| crystal | case | functional | remark | ¹⁷⁷Hf Fermi contact hyperfine interaction [MHz] | axial part (A∥ − A_iso)/2 of the ¹⁷⁷Hf hyperfine tensor [MHz] |
|---|---|---|---|---|---|
| monoclinic HfO₂ | Lu_Hf-Nb_Hf complex, charge +1, spin 1/2, about C1 symmetry, nucleus: Hf with 7 O at 2.06 to 2.18 Å, 2.16 Å from the atom with the most spin | r2SCAN on HSE06 geometries | the isotropic part lacks core polarization | -15.9 | -0.54 |